Computed values

According to GAM, monoclinic BaRaPdO3 (space group C2/c) has a calculated band gap of 0.00 eV.
According to vdW-DF-cx, W2IrPt (space group I4/mmm) has a density of states within about 0.2 eV of the Fermi level of 0.597 states/eV per atom, a mean Fermi velocity of 5.166 10⁵ m/s and an energy relative to the Pmm2 structure of 49.60 meV/atom.
According to LDA, monoclinic Rb2OsO2F4 (space group C2/m) (+2.25% shear deformation between [010] and [100]) has a calculated band gap of 1.14 eV.
At the r2SCAN level, monoclinic In5GaAs2Bi4 (space group C2) shows a volume of 33.7 Å³ per atom.
At the r2SCAN level, tetragonal La4AgAl (space group P4/mmm) shows a volume of 30.2 Å³ per atom.
At the HSEsol+SOC level, GaAl3P2Sb2 (space group Cm) shows a calculated smallest direct gap of 1.333 eV and a hole mass (harmonic mean over directions) of 0.225 m_e.
At the HSE06 level, Zr3Ga (space group P63/mmc) shows a volume of 20.7 Å³ per atom.
At the HSE06 level, ZrSn2O6 (space group P-31m) shows a mean electron effective mass of 0.39 electron masses.
At the r2SCAN level, tetragonal HfZnIn2 (space group P4/mmm) shows a formation energy of -0.20 eV per atom.
At the r2SCAN level, tetragonal aluminum monophosphide (space group P42/mnm) (under biaxial strain of +1.5% in the (100) plane, other dimensions fixed) shows a mean distance to the nearest neighbour of 2.381 Å, a shortest distance from Al to its first shell of neighbours of 2.381 Å and a longest distance from Al to its first shell of neighbours of 2.409 Å.
At the PBEsol level, tetragonal ordered In0.25Al0.75Sb (space group I-42m) shows a volume of 30.4 Å³ per atom.
According to MS2, rhombohedral NaLi2Au3C6 (space group R32) has an energy of mixing from LiAuC2 and NaAuC2 in the P-6m2 structure of 0.692 meV/atom.
According to rVV10, monoclinic ZrVS4 (space group Cm) has a bulk modulus of 48 GPa.
According to PET-MAD-S 1.6 (machine-learned potential), Tl2CdZnF6 (space group Fm-3m) has a formation energy of -2.34 eV per atom.
At the PBEsol level, tetragonal ZrRh2Li (space group P4/mmm) shows an elastic constant C13 of 134.0 GPa, an elastic constant C33 of 223.3 GPa, an elastic constant C44 of 72.41 GPa, a Poisson's ratio (Hill average) of 0.321, a longitudinal speed of sound in a polycrystal of 5.277 km/s and a transverse speed of sound in a polycrystal of 2.712 km/s.
At the PET-OMAD-S (machine-learned potential) level, cubic LiCdBi (space group F-43m) shows a bulk modulus of 38 GPa.
According to r²SCAN+rVV10, AgCu (space group I41/amd) (remark: doubtful: it includes the strain energy of another functional's geometry) has a formation energy of 0.12 eV per atom.
According to PET-MAD-S 1.6 (machine-learned potential), rhombohedral La6MoO12 (space group R-3) has a volume of 15.9 Å³ per atom.
At the M08-SO level, rhombohedral CdZnIn4O8 (space group R3m) shows a calculated smallest direct gap of 4.823 eV.
According to PET-OMAD-S (machine-learned potential), TaNbPt2 (space group C2/m) has a shear modulus (Hill average) of 103.8 GPa, a Young's modulus (Hill average) of 272.2 GPa, a highest zone-centre vibration of the computed cell of 231.2 cm⁻¹, an energy of mixing from NbPt and TaPt in the Pmma structure of -2.825 meV/atom, a Poisson's ratio (Hill average) of 0.311 and a longitudinal speed of sound in a polycrystal of 4.672 km/s.
According to LDA, Rb2Zn2OSe2 (space group C2/m) has a calculated band gap of 1.87 eV.
According to DD-r²SCANH, trigonal ordered In0.5Al0.5N (space group P3m1) (uniaxially strained by -1.6% along [1-100]) has a calculated band gap of 2.34 eV. When In0.5Al0.5N (alloy, wurtzite, P63mc) is measured, the optical gap is 2.56 eV (film, sputtered on sapphire, degenerate n-type 10^20-10^21 cm-3, Burstein-Moss shifted).
According to r²SCAN+D3(BJ)-ATM, orthorhombic Ta3Nb2Bi (space group Cmmm) has a volume of 18.8 Å³ per atom.
At the HSE06 level, trigonal HfTa3Ga2N2 (space group P3m1) shows a density of states within about 0.2 eV of the Fermi level of 0.293 states/eV per atom.
At the r²SCANh level, tetragonal K2MgCdP2 (space group P-4m2) shows a calculated smallest direct gap of 1.938 eV.
At the DD-RSH-CAM level, cubic ordered CdTe0.25Se0.75 (space group P-43m) shows a calculated band gap of 1.26 eV.
At the LAK level, Ba2ZnAl (space group P4/mmm) shows a volume of 37.1 Å³ per atom.
At the SevenNet-l3i5 (machine-learned potential) level, rhombohedral PtNi (space group R-3m) (+0.5% biaxial strain parallel to (11-20)) shows an energy relative to the unstrained cell of 0.720 meV/atom and a mean in-plane stress, positive in tension of 1.708 GPa.
According to r²SCANh, Al3B2As5 (space group R3m) (+2.4% biaxial strain in the (10-10) plane) has a volume of 19.7 Å³ per atom.
At the PBEsol level, cubic calcium fluorotitanate (space group Fm-3m) shows a lowest optical phonon at the zone centre (negative if imaginary) of 21.31 cm⁻¹.
According to HISS, CsRbSn2O3 (space group R-3m) has a volume of 24.7 Å³ per atom.
According to HSE06, cubic LaYRuPd (space group F-43m) (remark: doubtful: it includes the strain energy of another functional's geometry) has a formation energy of -0.60 eV per atom.